Calculated properties

compound & symmetry & method & remark & formation energy [eV per atom] & lab value \\
\hline
Sr3Hg2 & P4/mbm, No. 127 & DFT (r2SCAN) & doubtful: it includes the strain energy of another functional's geometry & -0.48 & - \\
barium dioxide (BaO2) & Pnma, No. 62 & DFT (r2SCAN) & - & -2.12 & BaO2 (I4/mmm): formation enthalpy = -629.7 kJ/mol, or -2.175 eV/atom (298 K) \\
ordered Sn0.25Ge0.75 & Cmcm, No. 63 & DFT-LDA & - & 0.03 & - \\
K3NaLi4S4 & P-43m, No. 215 & PET-OMAD-S+D3(BJ) (machine-learned potential) & - & -1.12 & - \\
Ba2ZrSnSe6 & P4/mmm & DFT (PBE) & doubtful: it includes the strain energy of another functional's geometry & -1.17 & - \\
TaGe3 & Pm-3n, No. 223 & DFT (PBE) & - & 0.24 & - \\
ZnNi3O4 & R-3m, No. 166 & DFT (PBEsol) & - & -0.85 & - \\
CuBiNF & P3m1, No. 156 & DFT (r2SCAN) & - & -0.29 & - \\